{"formula": "amorphous phase of InGaZnO₄ (270 K/ps quench)", "case": "O atom (neighbours Zn at 1.93 Å (which has 3 O), Zn at 2.02 Å (4 O), In at 2.10 Å (5 O), In at 2.25 Å (6 O); 2.25 Å from the defect) at an O vacancy (charge +2; the missing O was bonded to 1 In and 3 Zn; nearest metals Zn at 1.9 Å, Zn at 2.1 Å, In at 2.6 Å, Zn at 2.9 Å and Ga at 3.3 Å)", "xc": "r2SCAN", "remark": "such values missed their lab check; a learned potential made the glass; includes a lasting rearrangement of the glass", "quadrupole coupling C_Q of ¹⁷O [MHz]": 2.70, "field-gradient asymmetry η": 0.66}